Calculated properties

When the (110) surface plane of fluorite-type PtSn2 (11.4 Å film) is calculated with DFT-LDA, the density of states within about 0.2 eV of the Fermi level is 0.445 states/eV per atom.

When the (10-10) surface plane of NbV5 intermetallic (#164) (11.1 Å film) is calculated with SOGGA, the density of states within about 0.2 eV of the Fermi level is 1.621 states/eV per atom.

We ran HSE06 hybrid DFT on the (100) surface plane of Ti2Pd2In intermetallic (#127) (14.7 Å film) and found that its density of states within about 0.2 eV of the Fermi level is 0.589 states/eV per atom.

When the (010) surface plane of titanium chromium nitride Ti5CrN6 (#12) (4.4 Å film) is calculated with DFT (PBEsol) (remark: not the ground state), the density of states within about 0.2 eV of the Fermi level is 0.663 states/eV per atom, the spin polarisation near the Fermi level is 26.02 % and the largest spin moment on one atom is 1.476 μB.

When the (110) surface of NbW2Ge2Si4 (I4mm) (6.9 Å film) is calculated with r²SCAN+SOC, the density of states within about 0.2 eV of the Fermi level is 0.622 states/eV per atom.

We ran MS1 on TiNiGeSi (#31) and found that its density of states within about 0.2 eV of the Fermi level is 0.276 states/eV per atom.

When a (110) film of NbRhAl2 (about 8 Å thick (on the ordered crystal's own axes), with Cu for the outermost Al) is calculated with DFT (PBEsol), the density of states within about 0.2 eV of the Fermi level is 0.897 states/eV per atom.

We ran DFT (PBEsol) on Co2AgSn4 (R-3m) and found that its density of states within about 0.2 eV of the Fermi level is 0.533 states/eV per atom, its shear modulus (Hill average) is 44.99 GPa, its Young's modulus (Hill average) is 117.9 GPa, its elastic constant C11 is 155.6 GPa, its elastic constant C12 is 80.74 GPa and its elastic constant C13 is 71.06 GPa.